Calculated properties

amorphous phase of In-Ga-Zn-O with 1:1:4 cation stoichiometry, O atom (neighbours Ga at 1.92 Å (which has 4 O), Zn at 2.02 Å (4 O), Zn at 2.03 Å (3 O), Zn at 2.10 Å (5 O); 2.88 Å from the defect) at an O vacancy (charge +1; the missing O was bonded to 1 In and 3 Zn; nearest metals Zn at 1.7 Å, Zn at 1.9 Å, In at 2.1 Å, Zn at 2.5 Å and Ga at 3.6 Å) by HSE06 on r2SCAN geometries (remark: not checked against measurements; a learned potential made the glass; it may ionize in a larger cell; this form is never the stable one in HSE06) -> ¹⁷O a_iso -59.1 MHz, ¹⁷O hyperfine principal value (smallest in magnitude) -51.2 MHz, principal value of A(¹⁷O) with the second-largest magnitude -51.6 MHz, largest-magnitude principal value of the ¹⁷O hyperfine tensor -74.6 MHz
amorphous phase of In-Ga-Zn-O with 1:3:6 cation stoichiometry, O atom (neighbours Ga at 1.83 Å (which has 3 O), Zn at 1.97 Å (4 O), Zn at 2.01 Å (4 O), Zn at 2.22 Å (4 O); 3.1 Å from the defect) at an O vacancy (charge +1; the missing O was bonded to 1 Ga and 3 Zn; nearest metals Zn at 1.8 Å, Ga at 1.8 Å, Zn at 2.4 Å, Zn at 2.7 Å and Zn at 3.3 Å) by HSE06 on r2SCAN geometries (remark: not checked against measurements; a learned potential made the glass; this form is never the stable one in HSE06) -> ¹⁷O a_iso -29.4 MHz, ¹⁷O hyperfine principal value (smallest in magnitude) -17.4 MHz, principal value of A(¹⁷O) with the second-largest magnitude -17.8 MHz, largest-magnitude principal value of the ¹⁷O hyperfine tensor -53.0 MHz
a-Ga-Zn-O (cation ratio Ga:Zn = 2:1), O atom (neighbours Ga at 1.87 Å (which has 5 O), Ga at 1.92 Å (5 O), Zn at 1.93 Å (3 O); 1.81 Å from the defect) at an O vacancy holding one H (charge 0; as H on metal; the missing O was bonded to 2 Ga and 1 Zn; nearest metals Ga at 1.9 Å, Ga at 2.0 Å, Zn at 2.1 Å, Ga at 2.6 Å and Zn at 3.1 Å) by HSE06 on r2SCAN geometries (remark: not checked against measurements; a learned potential made the glass; this form is never the stable one in HSE06) -> ¹⁷O a_iso -74.0 MHz, ¹⁷O hyperfine principal value (smallest in magnitude) -57.0 MHz, principal value of A(¹⁷O) with the second-largest magnitude -57.0 MHz, largest-magnitude principal value of the ¹⁷O hyperfine tensor -108 MHz
amorphous phase of In-Ga-Zn-O with 5:1:6 cation stoichiometry, O atom (neighbours Ga at 1.81 Å (which has 3 O), Zn at 2.01 Å (5 O), Zn at 2.03 Å (4 O), Zn at 2.42 Å (5 O); 2.6 Å from the defect) at an O vacancy (charge +1; the missing O was bonded to 2 In and 1 Ga; nearest metals Ga at 1.6 Å, In at 2.0 Å, Zn at 3.2 Å, Zn at 3.3 Å and In at 3.3 Å) by HSE06 on r2SCAN geometries (remark: not checked against measurements; a learned potential made the glass; this form is never the stable one in HSE06) -> ¹⁷O a_iso -18.9 MHz, ¹⁷O hyperfine principal value (smallest in magnitude) -7.6 MHz, principal value of A(¹⁷O) with the second-largest magnitude -8.0 MHz, largest-magnitude principal value of the ¹⁷O hyperfine tensor -41.1 MHz
low-density non-crystalline InGaZnO4 (mass density 4.75 g/cm³), O atom (neighbours Ga at 1.82 Å (which has 3 O), Zn at 1.96 Å (4 O), In at 2.06 Å (4 O); 2.75 Å from the defect) at an O vacancy holding one H (charge 0; as H on metal; the missing O was bonded to 2 In and 1 Ga; nearest metals Ga at 1.8 Å, In at 2.2 Å, In at 2.4 Å, Ga at 3.3 Å and Zn at 3.3 Å) by HSE06 on r2SCAN geometries (remark: not checked against measurements; a learned potential made the glass; it may ionize in a larger cell; this form is never the stable one in HSE06) -> ¹⁷O a_iso -71.1 MHz, ¹⁷O hyperfine principal value (smallest in magnitude) -64.8 MHz, principal value of A(¹⁷O) with the second-largest magnitude -65.0 MHz, largest-magnitude principal value of the ¹⁷O hyperfine tensor -83.5 MHz
a-Ga-Zn-O (cation ratio Ga:Zn = 1:2), O atom (neighbours Ga at 1.86 Å (which has 4 O), Zn at 1.99 Å (3 O), Zn at 2.00 Å (4 O), Zn at 2.03 Å (3 O); 2.91 Å from the defect) at an O vacancy (charge +1; the missing O was bonded to 4 Zn; nearest metals Zn at 1.8 Å, Zn at 2.2 Å, Zn at 2.2 Å, Zn at 2.5 Å and Zn at 3.3 Å) by r²SCAN (remark: not checked against measurements; a learned potential made the glass; it may ionize in a larger cell; this form is never the stable one in HSE06) -> ¹⁷O a_iso -137 MHz, ¹⁷O hyperfine principal value (smallest in magnitude) -129 MHz, principal value of A(¹⁷O) with the second-largest magnitude -129 MHz, largest-magnitude principal value of the ¹⁷O hyperfine tensor -151 MHz
a-Ga-Zn-O (cation ratio Ga:Zn = 5:1), O atom (neighbours Ga at 1.89 Å (which has 3 O), Ga at 1.96 Å (4 O), Ga at 2.06 Å (4 O), Zn at 2.19 Å (5 O); 5.29 Å from the defect) at an O vacancy holding one H (charge 0; as H on metal; the missing O was bonded to 2 Ga and 2 Zn; nearest metals Zn at 1.8 Å, Ga at 1.9 Å, Zn at 2.2 Å, Ga at 2.3 Å and Ga at 3.2 Å) by LAK on r2SCAN geometries (remark: not checked against measurements; a learned potential made the glass; this form is never the stable one in HSE06) -> ¹⁷O a_iso -53.5 MHz, ¹⁷O hyperfine principal value (smallest in magnitude) -40.7 MHz, principal value of A(¹⁷O) with the second-largest magnitude -40.9 MHz, largest-magnitude principal value of the ¹⁷O hyperfine tensor -79.0 MHz
amorphous phase of In-Ga-Zn-O with 1:2:1 cation stoichiometry, O atom (neighbours Ga at 1.93 Å (which has 4 O), Ga at 1.96 Å (3 O), Zn at 2.20 Å (5 O), In at 2.29 Å (6 O); 2.67 Å from the defect) at an O vacancy (charge +1; the missing O was bonded to 1 In, 1 Ga and 1 Zn; nearest metals Ga at 1.9 Å, Zn at 2.0 Å, In at 2.9 Å, Ga at 3.1 Å and Ga at 3.2 Å) by HSE06 on r2SCAN geometries (remark: not checked against measurements; a learned potential made the glass; this form is never the stable one in HSE06) -> ¹⁷O a_iso -51.1 MHz, ¹⁷O hyperfine principal value (smallest in magnitude) -38.5 MHz, principal value of A(¹⁷O) with the second-largest magnitude -38.6 MHz, largest-magnitude principal value of the ¹⁷O hyperfine tensor -76.4 MHz
amorphous In-Ga-Zn oxide (In:Ga:Zn = 1:3:2), O atom (neighbours Ga at 1.84 Å (which has 5 O), Zn at 1.93 Å (4 O), Zn at 1.96 Å (4 O); 2.49 Å from the defect) at interstitial H (charge 0; as H on metal; nearest metals Zn at 1.8 Å, Ga at 1.9 Å, Ga at 2.8 Å, Ga at 2.8 Å and Zn at 3.1 Å) by HSE06 on r2SCAN geometries (remark: a learned potential made the glass; this form is never the stable one in HSE06) -> ¹⁷O a_iso -5.2 MHz, ¹⁷O hyperfine principal value (smallest in magnitude) 16.2 MHz, principal value of A(¹⁷O) with the second-largest magnitude 17.0 MHz, largest-magnitude principal value of the ¹⁷O hyperfine tensor -48.7 MHz
amorphous In-Ga-Zn oxide (In:Ga:Zn = 5:1:3), O atom (neighbours In at 2.16 Å (which has 4 O), In at 2.17 Å (5 O), In at 2.23 Å (6 O), In at 2.23 Å (6 O); 3.74 Å from the defect) at an O vacancy (charge +1; the missing O was bonded to 4 In; nearest metals In at 2.0 Å, In at 2.3 Å, In at 2.4 Å, In at 2.6 Å and In at 3.7 Å) by HSE06 on r2SCAN geometries (remark: not checked against measurements; a learned potential made the glass; it may ionize in a larger cell; this form is never the stable one in HSE06) -> ¹⁷O a_iso -35.0 MHz, ¹⁷O hyperfine principal value (smallest in magnitude) -26.3 MHz, principal value of A(¹⁷O) with the second-largest magnitude -26.5 MHz, largest-magnitude principal value of the ¹⁷O hyperfine tensor -52.1 MHz
amorphous In2O3, O atom (neighbours In at 2.16 Å (which has 5 O), In at 2.19 Å (5 O), In at 2.19 Å (3 O), In at 2.29 Å (5 O); 3.61 Å from the defect) at an O vacancy holding one H (charge 0; as H on metal; the missing O was bonded to 3 In; nearest metals In at 2.1 Å, In at 2.5 Å, In at 2.5 Å, In at 3.3 Å and In at 3.6 Å) by HSE06 on r2SCAN geometries (remark: not checked against measurements; a learned potential made the glass; it may ionize in a larger cell; this form is never the stable one in HSE06) -> ¹⁷O a_iso -60.5 MHz, ¹⁷O hyperfine principal value (smallest in magnitude) -51.9 MHz, principal value of A(¹⁷O) with the second-largest magnitude -52.1 MHz, largest-magnitude principal value of the ¹⁷O hyperfine tensor -77.6 MHz
amorphous phase of In-Ga-Zn-O with 3:1:2 cation stoichiometry, O atom (neighbours Zn at 1.99 Å (which has 4 O), In at 2.10 Å (4 O), In at 2.13 Å (6 O), In at 2.54 Å (7 O); 3.53 Å from the defect) at an O vacancy (charge +1; the missing O was bonded to 3 In and 1 Ga; nearest metals In at 2.0 Å, In at 2.2 Å, In at 2.3 Å, Ga at 2.9 Å and Zn at 3.2 Å) by HSE06 on r2SCAN geometries (remark: not checked against measurements; a learned potential made the glass; this form is never the stable one in HSE06) -> ¹⁷O a_iso -42.2 MHz, ¹⁷O hyperfine principal value (smallest in magnitude) -27.3 MHz, principal value of A(¹⁷O) with the second-largest magnitude -27.5 MHz, largest-magnitude principal value of the ¹⁷O hyperfine tensor -71.9 MHz
amorphous In-Ga-Zn oxide (In:Ga:Zn = 4:2:3), O atom (neighbours Zn at 2.04 Å (which has 4 O), In at 2.17 Å (5 O), In at 2.24 Å (5 O), In at 2.26 Å (5 O); 2.33 Å from the defect) at interstitial H (charge 0; as H on metal; nearest metals In at 2.0 Å, In at 2.2 Å, Ga at 2.3 Å, In at 2.5 Å and In at 3.3 Å) by LAK on r2SCAN geometries (remark: a learned potential made the glass; this form is never the stable one in HSE06) -> ¹⁷O a_iso -34.0 MHz, ¹⁷O hyperfine principal value (smallest in magnitude) -17.0 MHz, principal value of A(¹⁷O) with the second-largest magnitude -17.5 MHz, largest-magnitude principal value of the ¹⁷O hyperfine tensor -67.5 MHz
amorphous phase of In-Ga-Zn-O with 3:1:1 cation stoichiometry, O atom (neighbours In at 2.07 Å (which has 4 O), In at 2.13 Å (4 O), In at 2.40 Å (6 O); 2.1 Å from the defect) at an O vacancy (charge +1; the missing O was bonded to 4 In; nearest metals In at 1.9 Å, In at 2.1 Å, In at 2.3 Å, In at 2.8 Å and Zn at 3.8 Å) by r²SCAN (remark: not checked against measurements; a learned potential made the glass; the structure isn't a minimum in HSE06; this form is never the stable one in HSE06) -> ¹⁷O a_iso -52.8 MHz, ¹⁷O hyperfine principal value (smallest in magnitude) -39.2 MHz, principal value of A(¹⁷O) with the second-largest magnitude -39.4 MHz, largest-magnitude principal value of the ¹⁷O hyperfine tensor -79.8 MHz
amorphous In-Ga oxide (In:Ga = 1:5), O atom (neighbours Ga at 1.82 Å (which has 4 O), Ga at 2.04 Å (4 O), Ga at 2.05 Å (4 O); 1.6 Å from the defect) at an O vacancy (charge +1; the missing O was bonded to 3 Ga; nearest metals Ga at 1.5 Å, Ga at 1.9 Å, Ga at 2.1 Å, Ga at 3.2 Å and Ga at 3.5 Å) by HSE06 on r2SCAN geometries (remark: not checked against measurements; a learned potential made the glass; this form is never the stable one in HSE06) -> ¹⁷O a_iso -141 MHz, ¹⁷O hyperfine principal value (smallest in magnitude) -124 MHz, principal value of A(¹⁷O) with the second-largest magnitude -125 MHz, largest-magnitude principal value of the ¹⁷O hyperfine tensor -173 MHz
amorphous phase of In-Ga-Zn-O with 1:4:1 cation stoichiometry, O atom (neighbours Ga at 1.83 Å (which has 4 O), Ga at 1.86 Å (3 O), Zn at 1.86 Å (4 O); 3.09 Å from the defect) at an O vacancy (charge +1; the missing O was bonded to 2 Ga and 1 Zn; nearest metals Zn at 1.8 Å, Ga at 1.8 Å, Ga at 2.3 Å, Zn at 3.5 Å and In at 3.6 Å) by r²SCAN (remark: not checked against measurements; a learned potential made the glass; this form is never the stable one in HSE06) -> ¹⁷O a_iso -60.4 MHz, ¹⁷O hyperfine principal value (smallest in magnitude) -50.1 MHz, principal value of A(¹⁷O) with the second-largest magnitude -50.3 MHz, largest-magnitude principal value of the ¹⁷O hyperfine tensor -80.9 MHz
amorphous phase of In-Ga-Zn-O with 2:3:1 cation stoichiometry, O atom (neighbours Ga at 1.88 Å (which has 4 O), Zn at 1.95 Å (4 O), Zn at 2.07 Å (4 O), Zn at 2.26 Å (5 O); H at 2.26 Å; 2.26 Å from the defect) at interstitial H (charge 0; as H on metal; nearest metals Zn at 1.8 Å, Ga at 2.6 Å, Ga at 2.7 Å, Ga at 2.9 Å and Zn at 3.1 Å) by HSE06 on r2SCAN geometries (remark: a learned potential made the glass; this form is never the stable one in HSE06) -> ¹⁷O a_iso -52.0 MHz, ¹⁷O hyperfine principal value (smallest in magnitude) -29.0 MHz, principal value of A(¹⁷O) with the second-largest magnitude -29.0 MHz, largest-magnitude principal value of the ¹⁷O hyperfine tensor -98.0 MHz
amorphous In-Ga-Zn oxide (In:Ga:Zn = 2:1:3), O atom (neighbours In at 2.13 Å (which has 5 O), In at 2.16 Å (6 O), In at 2.20 Å (4 O), In at 2.32 Å (5 O); 3.13 Å from the defect) at an O vacancy (charge +1; the missing O was bonded to 3 In and 1 Zn; nearest metals Zn at 1.9 Å, In at 2.1 Å, In at 2.6 Å, In at 2.6 Å and In at 3.2 Å) by HSE06 on r2SCAN geometries (remark: not checked against measurements; a learned potential made the glass; it may ionize in a larger cell; this form is never the stable one in HSE06) -> ¹⁷O a_iso -64.2 MHz, ¹⁷O hyperfine principal value (smallest in magnitude) -54.2 MHz, principal value of A(¹⁷O) with the second-largest magnitude -54.4 MHz, largest-magnitude principal value of the ¹⁷O hyperfine tensor -84.0 MHz
amorphous In-Ga oxide (In:Ga = 3:1), O atom (neighbours In at 2.08 Å (which has 4 O), In at 2.09 Å (4 O), In at 2.18 Å (6 O); 2.89 Å from the defect) at an O vacancy holding one H (charge 0; as H on metal; the missing O was bonded to 2 In and 1 Ga; nearest metals In at 2.0 Å, In at 2.1 Å, In at 3.4 Å, In at 3.5 Å and In at 3.7 Å) by LAK on r2SCAN geometries (remark: not checked against measurements; a learned potential made the glass; this form is never the stable one in HSE06) -> ¹⁷O a_iso -102 MHz, ¹⁷O hyperfine principal value (smallest in magnitude) -79.0 MHz, principal value of A(¹⁷O) with the second-largest magnitude -80.0 MHz, largest-magnitude principal value of the ¹⁷O hyperfine tensor -149 MHz
amorphous phase of In-Ga-Zn-O with 1:1:2 cation stoichiometry, O atom (neighbours Zn at 1.98 Å (which has 4 O), Zn at 1.99 Å (4 O), In at 2.10 Å (5 O), In at 2.38 Å (6 O); 2.43 Å from the defect) at an O vacancy (charge +1; the missing O was bonded to 1 In and 2 Zn; nearest metals Zn at 1.7 Å, Zn at 2.2 Å, In at 2.2 Å, Zn at 2.8 Å and In at 3.2 Å) by HSE06 on r2SCAN geometries (remark: not checked against measurements; a learned potential made the glass; it may ionize in a larger cell; this form is never the stable one in HSE06) -> ¹⁷O a_iso -43.7 MHz, ¹⁷O hyperfine principal value (smallest in magnitude) -35.8 MHz, principal value of A(¹⁷O) with the second-largest magnitude -36.3 MHz, largest-magnitude principal value of the ¹⁷O hyperfine tensor -58.8 MHz
amorphous In-Ga-Zn oxide (In:Ga:Zn = 2:1:2), O atom (neighbours Zn at 1.90 Å (which has 3 O), In at 2.07 Å (5 O), In at 2.07 Å (4 O); 3.07 Å from the defect) at an O vacancy (charge +1; the missing O was bonded to 1 In and 3 Zn; nearest metals Zn at 1.6 Å, Zn at 1.9 Å, In at 2.5 Å, Zn at 3.2 Å and Zn at 3.5 Å) by HSE06 on r2SCAN geometries (remark: not checked against measurements; a learned potential made the glass; this form is never the stable one in HSE06) -> ¹⁷O a_iso -27.1 MHz, ¹⁷O hyperfine principal value (smallest in magnitude) -20.7 MHz, principal value of A(¹⁷O) with the second-largest magnitude -21.1 MHz, largest-magnitude principal value of the ¹⁷O hyperfine tensor -39.5 MHz
a-In-Ga-O (cation ratio In:Ga = 1:2), O atom (neighbours Ga at 1.83 Å (which has 4 O), In at 2.09 Å (4 O), Ga at 2.11 Å (5 O); 2.02 Å from the defect) at an O vacancy (charge +1; the missing O was bonded to 1 In and 2 Ga; nearest metals In at 1.9 Å, Ga at 1.9 Å, Ga at 2.3 Å, Ga at 3.1 Å and Ga at 3.7 Å) by HSE06 on r2SCAN geometries (remark: not checked against measurements; a learned potential made the glass; this form is never the stable one in HSE06) -> ¹⁷O a_iso -63.4 MHz, ¹⁷O hyperfine principal value (smallest in magnitude) -51.6 MHz, principal value of A(¹⁷O) with the second-largest magnitude -52.0 MHz, largest-magnitude principal value of the ¹⁷O hyperfine tensor -86.6 MHz
a-In-Zn-O (cation ratio In:Zn = 2:1), O atom (neighbours Zn at 2.01 Å (which has 4 O), In at 2.09 Å (3 O), In at 2.19 Å (5 O), In at 2.40 Å (6 O); 4.26 Å from the defect) at an O vacancy (charge +1; the missing O was bonded to 1 In and 3 Zn; nearest metals Zn at 1.9 Å, Zn at 2.4 Å, In at 2.4 Å, Zn at 2.5 Å and In at 3.3 Å) by LAK on r2SCAN geometries (remark: not checked against measurements; a learned potential made the glass; this form is never the stable one in HSE06) -> ¹⁷O a_iso -37.2 MHz, ¹⁷O hyperfine principal value (smallest in magnitude) -26.0 MHz, principal value of A(¹⁷O) with the second-largest magnitude -26.6 MHz, largest-magnitude principal value of the ¹⁷O hyperfine tensor -58.8 MHz
amorphous In-Ga oxide (In:Ga = 1:1), O atom (neighbours Ga at 1.87 Å (which has 5 O), In at 2.09 Å (6 O), In at 2.19 Å (4 O), In at 2.40 Å (6 O); 3.58 Å from the defect) at an O vacancy (charge +1; the missing O was bonded to 2 In and 1 Ga; nearest metals In at 2.0 Å, Ga at 3.1 Å, In at 3.1 Å, Ga at 3.2 Å and Ga at 3.2 Å) by r²SCAN (remark: not checked against measurements; a learned potential made the glass; this form is never the stable one in HSE06) -> ¹⁷O a_iso -68.0 MHz, ¹⁷O hyperfine principal value (smallest in magnitude) -56.1 MHz, principal value of A(¹⁷O) with the second-largest magnitude -56.2 MHz, largest-magnitude principal value of the ¹⁷O hyperfine tensor -91.6 MHz
a-In-Zn-O (cation ratio In:Zn = 5:1), O atom (neighbours In at 2.13 Å (which has 4 O), In at 2.13 Å (5 O), In at 2.30 Å (4 O), In at 2.45 Å (6 O); 2.48 Å from the defect) at an O vacancy (charge +1; the missing O was bonded to 3 In and 1 Zn; nearest metals In at 1.7 Å, Zn at 2.4 Å, In at 2.7 Å, In at 2.9 Å and In at 2.9 Å) by HSE06 on r2SCAN geometries (remark: not checked against measurements; a learned potential made the glass; it may ionize in a larger cell; this form is never the stable one in HSE06) -> ¹⁷O a_iso -120 MHz, ¹⁷O hyperfine principal value (smallest in magnitude) -110 MHz, principal value of A(¹⁷O) with the second-largest magnitude -110 MHz, largest-magnitude principal value of the ¹⁷O hyperfine tensor -141 MHz
amorphous phase of In-Ga-Zn-O with 4:1:1 cation stoichiometry, O atom (neighbours Ga at 1.82 Å (which has 3 O), In at 2.15 Å (5 O), In at 2.24 Å (6 O), In at 2.37 Å (6 O); 4.18 Å from the defect) at an O vacancy holding one H (charge 0; as H on metal; the missing O was bonded to 3 In and 1 Ga; nearest metals In at 2.1 Å, In at 2.4 Å, Ga at 2.6 Å, In at 3.0 Å and In at 3.0 Å) by r²SCAN (remark: not checked against measurements; a learned potential made the glass; this form is never the stable one in HSE06) -> ¹⁷O a_iso -29.7 MHz, ¹⁷O hyperfine principal value (smallest in magnitude) -18.9 MHz, principal value of A(¹⁷O) with the second-largest magnitude -19.2 MHz, largest-magnitude principal value of the ¹⁷O hyperfine tensor -51.0 MHz
amorphous Ga2O3, O atom (neighbours Ga at 1.87 Å (which has 5 O), Ga at 1.89 Å (5 O), Ga at 1.93 Å (3 O); 2.9 Å from the defect) at an O vacancy (charge +1; the missing O was bonded to 3 Ga; nearest metals Ga at 1.6 Å, Ga at 2.8 Å, Ga at 2.9 Å, Ga at 3.2 Å and Ga at 3.3 Å) by HSE06 on r2SCAN geometries (remark: not checked against measurements; a learned potential made the glass; this form is never the stable one in HSE06) -> ¹⁷O a_iso -40.7 MHz, ¹⁷O hyperfine principal value (smallest in magnitude) -29.4 MHz, principal value of A(¹⁷O) with the second-largest magnitude -29.6 MHz, largest-magnitude principal value of the ¹⁷O hyperfine tensor -63.0 MHz
a-In-Zn-O (cation ratio In:Zn = 1:3), O atom (neighbours Zn at 1.94 Å (which has 4 O), Zn at 2.05 Å (4 O), Zn at 2.07 Å (4 O), In at 2.30 Å (5 O); 2.68 Å from the defect) at an O vacancy (charge +1; the missing O was bonded to 2 In and 2 Zn; nearest metals Zn at 1.8 Å, Zn at 2.3 Å, In at 2.4 Å, In at 2.6 Å and Zn at 2.8 Å) by HSE06 on r2SCAN geometries (remark: not checked against measurements; a learned potential made the glass; it may ionize in a larger cell; this form is never the stable one in HSE06) -> ¹⁷O a_iso -78.0 MHz, ¹⁷O hyperfine principal value (smallest in magnitude) -72.1 MHz, principal value of A(¹⁷O) with the second-largest magnitude -72.4 MHz, largest-magnitude principal value of the ¹⁷O hyperfine tensor -89.4 MHz
a-In-Zn-O (cation ratio In:Zn = 1:2), O atom (neighbours Zn at 1.96 Å (which has 4 O), In at 2.13 Å (5 O), Zn at 2.18 Å (5 O), In at 2.20 Å (5 O); 2.79 Å from the defect) at an O vacancy (charge +1; the missing O was bonded to 3 In and 2 Zn; nearest metals Zn at 1.8 Å, In at 2.2 Å, In at 2.4 Å, Zn at 2.5 Å and In at 2.7 Å) by r²SCAN (remark: not checked against measurements; a learned potential made the glass; it may ionize in a larger cell; this form is never the stable one in HSE06) -> ¹⁷O a_iso -44.3 MHz, ¹⁷O hyperfine principal value (smallest in magnitude) -37.5 MHz, principal value of A(¹⁷O) with the second-largest magnitude -37.9 MHz, largest-magnitude principal value of the ¹⁷O hyperfine tensor -57.5 MHz